Calculated properties

reaction SiBr* + H* → HBr* + Si* on Si-terminated Mo₅Si₃(110) | rev-vdW-DF2 (remark: not checked against measurements) | energy change of the surface reaction, each species adsorbed on its own 1.76 eV
B substituting for Zr in amorphous ZrB₂, mean of the per-site values | r²SCAN (remark: not checked against measurements; a learned potential made the glass; some hops don't start from their lowest state; sites were chosen for an easy hop of the host's atom) | E_m (hop into adjacent Zr vacancy) 0.77 eV
gallium zinc oxide (amorphous, 1 Ga per 1 Zn), Ga atom (with a share of the trapped electrons; neighbours O at 1.82, 1.90 and 2.00 Å; nearest metal Zn at 2.39 Å; 1.39 Å from the defect) at an O vacancy (charge 0; the missing O was bonded to 2 Ga and 1 Zn; nearest metals Ga at 1.4 Å, Zn at 1.8 Å, Ga at 2.0 Å, Zn at 3.1 Å and Zn at 3.2 Å) | HSE06 ΔSCF on r²SCAN geometries (remark: not checked against measurements; a learned potential made the glass) | gallium 2p core-level binding energy minus its mean value in the film without defects -0.77 eV
vapor-phase conversion of InF₃ and SnCl₄ into InClF₂ and SnCl₃F by exchange of ligands | r²SCAN-D4 on a saddle from the learned potential OrbMol-v2 (remark: not checked against measurements; DFT didn't confirm this saddle) | relative electronic energy of the singlet TS for step 2 of 2 (separated reactants taken as zero) -100.7 kJ mol⁻¹
indium gallium oxide (amorphous, 3 In per 1 Ga), O atom (neighbours Ga at 1.85 Å (which has 4 O), In at 2.14 Å (5 O), In at 2.18 Å (5 O); 2.61 Å from the defect) at an O vacancy (charge 0; the missing O was bonded to 3 In and 1 Ga; nearest metals In at 1.5 Å, In at 2.4 Å, Ga at 2.5 Å, In at 2.6 Å and In at 2.8 Å) | r²SCAN ΔSCF (remark: not checked against measurements; a learned potential made the glass; it may ionize in a larger cell; includes a lasting rearrangement of the glass) | oxygen 1s core-level binding energy minus its mean value in the film without defects 0.10 eV
clean Rh(111), band of the rock of CH3 bonded to C (mixed with the twist of CH2 bonded to C and Zn; twist of CH2 bonded to C and Rh; the highest in wavenumber of 4 such; 2 modes per cell) at the reacting site after the step ZnEt2 → ZnEt* + Et*, 1.0 nm² supercell | GGA-PBEsol (remark: not checked against measurements; the product may have lower forms) | integrated IR absorption intensity per cell, polarised along the surface normal 0.7 km/mol
[V(H₂PO₄)(OH)(H₂O)₄]⁺(aq), octahedral, triplet, ligand bound by 1 phosphoryl O, protonated at phosphoryl O ×2; ligand, in any protonation state: phosphate | B3LYP-D4/C-PCM with no outer waters | maximum harmonic vibrational wavenumber 3812 cm^-1
InP (indium monophosphide), H-B pair (Hᵢ–B_In), charge 0, spin 1/2, about C3v symmetry, nucleus: In with 4 P at 2.55 to 2.58 Å, 6.67 Å from the atom with the most spin, mean of 3 alike | HSE (remark: this charge is never the stable one; the isotropic part lacks core polarization) | isotropic part of the ¹¹⁵In hyperfine interaction 64.5 MHz | b(¹¹⁵In) (A∥ = a + 2b) 3.70 MHz
Al₃Os₂ in No. 139, unsupported 2.83-nm-thick nanosheet with (001) faces, made, 20 atomic planes, Al termination top and bottom, bulk-truncated d_12(Al–Os) = 1.26 Å, 300 K, I ∥ [010] | RPBE on rescaled r²SCAN geometries (remark: not checked against measurements) | ballistic electrical conductance per unit transverse length 19.2 G₀/nm | ballistic Landauer conductance per cross-sectional area G/A 0.518 ×10¹⁵ S/m² | ballistic conductance per unit area relative to bulk 0.965 | conductivity ratio σ/σ_bulk assuming equal, constant relaxation times 1.01
H-covered 4H-SiC(0001) with bilayer steps, band of the bend of CH bonded to three Si (mixed with the antisymmetric Si-C stretch of CH bonded to three Si; 4 modes per cell) at the reacting site before the step H* + H* → H2(g) (at two neighbouring atoms of a step's edge (C-H and C-H); with very narrow terraces), 2.6 nm² cell | GGA-PBEsol | harmonic vibrational frequency (intensity-weighted average) 916 cm^-1
ZrSiO₄ (zirconium(IV) silicate) in No. 141, Si-site Zn | r²SCAN | distance between Zn and its nearest neighbor O in the -1 charge state 1.82 angstrom | off-center displacement of Zn (charge state -1) 0.01 angstrom | distance between Zn and its nearest neighbor O in the -2 charge state 1.86 angstrom | off-center displacement of Zn (charge state -2) 0.01 angstrom
anatase titanium(IV) oxide in No. 141, Ti-site Cu, net magnetization 4 μB (q = +1), 3 μB (q = 0) | r²SCAN (remark: the same atoms are lower as another defect) | ΔQ (+1/0) 2.16 amu^½ Å | maximum ionic displacement between the +1 and 0 charge states 0.16 angstrom
zinc-blende SiGe, Si-site Cr, ordered alloy, q = -1, S = 3/2, approximately C_3v symmetry | HSE (remark: may be spin-contaminated) | net unpaired spin on all chromium atoms combined 3.70 electrons | net unpaired spin on all germanium atoms combined -0.55 electrons | net unpaired spin on all silicon atoms combined -0.15 electrons
GeTe (germanium(II) telluride) in No. 160, polar rhombohedral structure, shear on the (112̄0) plane along [1̄101], other stress components relaxed | r²SCAN | initial shear modulus 38 GPa
TiSi (titanium monosilicide) in No. 62, Ti-site Mn, element-rich limits at μ_i = μ_i(pure element) or where a vacancy formation energy reaches zero, other compounds neglected | optB86b-vdW on r²SCAN geometries (remark: not checked against measurements) | Mn impurity formation energy in the Ti-rich limit, referenced to bulk Mn 1.80 eV | Mn impurity formation energy in the Si-rich limit, referenced to bulk Mn 0.26 eV
gaseous InF3(CO), name: carbonyltrifluoroindium | B2GP-PLYP-D3(BJ)//ωB97X-D3(BJ) (remark: not checked against measurements) | AEA (anion consists of loosely bound fragments) 2.10 eV | vertical detachment energy (VDE) of the anion as a loosely bound fragment complex 3.69 eV
interstitial H near the interface of amorphous SiO2 on β-Ga2O3(-201), 0.1 Å into the β-Ga2O3 from interface 2, bonded to 1 O at charge +1, bonded to 1 Ga at charge -1 | TASK (remark: one site in one model; shallow levels aren't counted; its depth differs with its charge) | lowest-formation-energy charge state, E_F at VBM of β-Ga₂O₃ 1 e | equilibrium charge state for E_F at E_C of β-Ga₂O₃ -1 e
clean Ir(111), P atom (bonded to 3 Cl, and to Ir of the surface) of intact adsorbed PCl3, adsorbate coverage of 0.98 per nm² | r²SCAN ΔSCF on r²SCAN+rVV10 geometries (remark: not checked against measurements; at best metastable, as a reacted form is lower) | shift in P 2p3/2 core ionisation energy (binding energy plus adsorbate-free surface work function) relative to phosphorus attached to 3 Cl in PCl₃ gas -1.89 eV | initial-state P 2p3/2 binding energy shift (vs. P bound to 3 Cl in gaseous PCl₃, work function of the adsorbate-free surface added) 1.34 eV | final-state (FS) term of the P 2p3/2 CLS (ref. P bound to 3 Cl in PCl₃ gas, adsorbate-free surface WF added) -3.23 eV
Hf₀.₅Zr₀.₅O₂ (polar orthorhombic Pca2₁) doped with Ba on 3.12% of the cation sublattice and charge-balanced by vacancies on 1.56% of O sites, coherent with the (001) plane of the polar phase at -2% biaxial strain, in its own most stable orientation, one SQS supercell (Zr₁₆Hf₁₅BaO₆₃) | HSE06 on r²SCAN+rVV10 geometries (remark: not checked against measurements) | ΔE_HOMO relative to the polar Pca2_1 film, aligned at the anions -0.07 eV | CBO with respect to the polar Pca21 film, aligned at the anions -0.10 eV
Fe on Ga's site with added H near the interface of Al2O3 on GaN(0001), in the GaN, 3.4 Å away from interface 1 with Al₂O₃, gallium face (0001) | HSE (remark: one site in one model; not checked against measurements) | dissociation energy to interstitial H 5.1 Å inside the GaN, Fermi level at the middle of the GaN band gap 0.39 eV | energy gained by moving H from an interstitial site 5.1 Å into GaN to the bound site, E_F at the conduction-band edge of GaN 0.77 eV
monoclinic hafnium(IV) oxide, Cu-Sn pair (Cuᵢ–Sn_Hf), ground-state structure at each charge state q | r²SCAN (remark: not checked against measurements) | min eig(P_ij), elastic dipole tensor, q = -1, E_F − E_VBM = 0 (positive for expansion) 19.8 eV | second-largest principal value of the elastic dipole tensor P_ij at q = -1 with the Fermi level at the valence band edge (positive sign for expansion) 26.9 eV | P_1 in the -1 charge state for E_F = E_v (elastic dipole principal values ordered P_1 ≥ P_2 ≥ P_3, positive for dilatation of the crystal) 28.4 eV
S-segregated Ru(0001)/3C-SiC(111) coincidence interface, Si-terminated, most stable interstitial site, solute density one per 0.76 nm², cells matched 4:3 at the surfaces, in-plane twist 30°, SiC strains 1.4% and 1.4% | r²SCAN (remark: not checked against measurements; an idealized interface, with no sites tried inside the SiC) | dopant or impurity segregation energy, bulk Ru substitutional site as zero (negative if trapped) -0.06 eV
reaction Ru(C6H6)(chd)* → Ru(cyclo[CCHCHCHCHCH])(chd)* + H* on Ru(10-15) precovered with 5.9 O per nm², 1.69 nm² cell, chd: 1,3-cyclohexadiene | harmonic transition-state theory on rev-vdW-DF2 (remark: this method missed its lab check on clean surfaces' barriers; the layer rearranges into a higher form than its reference, and a lower one may exist; the search may have missed a lower arrangement of the layer; may be too fast, as any rise to the separated fragments isn't counted) | log10 γ (reaction probability per gas-phase collision with the surface, no blocking by the layer, 300 °C) 0.0
TiN(001)–amorphous ZrO₂–TiN(001) junction with O added at an areal density of 5.2 nm⁻², O atom (bonded to 3 Zr at 2.14 to 2.18 Å; 2.4 Å from the defect's centre; 3.9 Å into the amorphous ZrO2 from the electrode's outer plane) at an O vacancy (1.9 Å into the amorphous ZrO2 from the electrode's outer plane) in a stack | LAK ΔSCF on r²SCAN geometries (remark: atoms' shifts narrowly missed their lab check; one small model of the interface; a lower structure may be missing; the oxide's binding energies are probably too high) | O 1s BE (vs. E_F, calibrated to one measured line) 530.00 eV